Calculated properties

Task: estimate the r²SCAN result for a hydrogen interstitial (H_i) in Ti3SiC2 in P63/mmc (most favorable position, H surrounded by 2 Ti and 3 Si atoms).
Answer: H Bader charge -0.57 e and volume of the H atom's Bader basin 5.4 Å³

Task: estimate the r²SCAN result for an O atom (bonded to 3 In and 1 Zn; 3.24 Å from the defect) at an O vacancy with one H 3.2 Å away (charge -1; as H on metal; the missing O was bonded to 1 In, 1 Ga and 1 Zn; the metals nearest to the vacant site are In at 1.7 Å, In at 2.0 Å, In at 2.3 Å, Zn at 2.3 Å and Zn at 3.7 Å) in a-InGaZnO (In:Ga:Zn = 5:1:6) (remark: such values missed their lab check; a learned potential made the glass; the structure isn't a minimum in HSE06; metals trap two of the electrons, and in HSE06 such forms are almost never as stable as charge +1).
Answer: ¹⁷O quadrupolar coupling constant C_Q -2.40 MHz and electric field gradient asymmetry parameter 0.48

Task: estimate the r2SCAN on HSE06 geometries result for a chromium substitutional on germanium (Cr_Ge) in rutile GeO2 (charge -1, spin 3/2, about D2h symmetry, nucleus: O with 2 Ge at 1.84 Å and 1 Cr at 1.96 Å, 1.96 Å from the atom with the most spin, mean of 2 alike).
Answer: e²qQ/h for ¹⁷O 7.15 MHz and net spin within the atom's Voronoi cell 0.024 electrons

Task: estimate the r²SCAN result for a Ga atom (with a share of the trapped electrons; neighbours O at 1.87, 1.89 and 1.97 Å; nearest metal Ga at 2.43 Å; 3.09 Å from the defect) at interstitial H (charge -1; as a hydroxyl; nearest metals Ga at 2.5 Å, Ga at 2.5 Å, Ga at 2.6 Å, Ga at 3.0 Å and Ga at 3.1 Å) in amorphous GaZnO_x (Ga/Zn = 2/1) (remark: a learned potential made the glass; metals trap two of the electrons; includes a lasting rearrangement of the glass).
Answer: change in s-orbital occupation in the atomic sphere relative to the same atom in the defect-free structure 0.10